Simulation summary

SevenNet-0 (machine-learned potential) predicts that Sn4Ge3Si3 (R3m, no. 160) (remark: without LO-TO splitting) has a highest phonon wavenumber at q = 0 (without LO–TO splitting) of 377 cm-1.
MACE-MPA-0 (machine-learned potential) gives GaSb3As4 (R3m) (remark: without LO-TO splitting) a highest phonon wavenumber at q = 0 (without LO–TO splitting) of 228 cm-1.